DFT results

With HISS, we obtain for cubic Ag3SeO4F (P-43m, cubic) an incompressibility of 62 GPa.
Calculations on tetragonal CaAuAs (I41md, tetragonal) with PET-OMAD-S (machine-learned potential) yield an incompressibility of 69 GPa.
Calculations on orthorhombic Ta2HfC3 (Immm, orthorhombic) with MACE-MPA-0 (machine-learned potential) yield an incompressibility of 351 GPa.
Calculations on NaAg2AlCl6 (R3) with DFT-PBEsol yield an incompressibility of 34 GPa.
Calculations on monoclinic NbWS4 (P2/m, monoclinic) with rVV10 yield an incompressibility of 49 GPa.
Calculations on orthorhombic TiMoPt2Al4 (Pmmm, orthorhombic) with PET-OMAD-S (machine-learned potential) yield an incompressibility of 166 GPa.
Calculations on BAl3P3Sb (P3m1) with DFT-HSE06 yield an incompressibility of 83 GPa.
With SevenNet-l3i5 (machine-learned potential), we obtain for tetragonal BaRh2Sb2 (I4/mmm, tetragonal) (remark: doubtful: it relaxed to a cell whose proportions differ from the given one's by over 8%) an incompressibility of 59 GPa.
Calculations on monoclinic PdSnSeS2 (C2/m, monoclinic) with rVV10 yield an incompressibility of 31 GPa.
With MACE-MPA-0 (machine-learned potential), we obtain for rhombohedral SrTeO4 (R-3m, rhombohedral) (remark: doubtful: the cell is unstable against strain in DFT) an incompressibility of 115 GPa.
Calculations on NaAlAsH (P63mc) with DFT-PBEsol yield an incompressibility of 37 GPa.
With DFT-PBEsol, we obtain for WRu2Ni (I4/mmm) an incompressibility of 311 GPa.
Calculations on tetragonal CuAgSb (P4/nmm, tetragonal) with DFT-PBEsol yield an incompressibility of 100 GPa.
With PET-MAD-S 1.6 (machine-learned potential), we obtain for cubic Cs3NaSe (Pm-3m, cubic) an incompressibility of 7 GPa.
Calculations on SrNiMn2 (R3m) with DFT-PBEsol (remark: not the ground state) yield an incompressibility of 55 GPa.
With PET-MAD-S 1.6+D3(BJ) (machine-learned potential), we obtain for orthorhombic MgCd2ZnS4 (Pmm2, orthorhombic) an incompressibility of 65 GPa.
Calculations on rhombohedral Ga4AlPAs4 (R3m, rhombohedral) with GFN1-xTB (tight binding) yield an incompressibility of 59 GPa.
Calculations on Ca2SeF2 (I4/mmm) with DFT (LDA) yield an incompressibility of 73 GPa.
Calculations on rhombohedral MgCd2Zn2O5 (R3m, rhombohedral) with SevenNet-0+D3(BJ) (machine-learned potential) yield an incompressibility of 113 GPa.
With PET-OMAD-S (machine-learned potential), we obtain for hexagonal NaCdP (P63/mmc, hexagonal) an incompressibility of 32 GPa.
Calculations on tetragonal NaLiCuPS4 (I-4, tetragonal) with DFT (LDA) yield an incompressibility of 48 GPa.
Calculations on orthorhombic Hf2Pd3PtAu2 (C222, orthorhombic) with DFT-PBEsol yield an incompressibility of 205 GPa.
Calculations on monoclinic Y2La2ON3 (Pm, monoclinic) with DFT-HSE06 yield an incompressibility of 150 GPa.
Calculations on orthorhombic In2Ga2N3As (Pmm2, orthorhombic) with PET-OMat-S (machine-learned potential) yield an incompressibility of 104 GPa.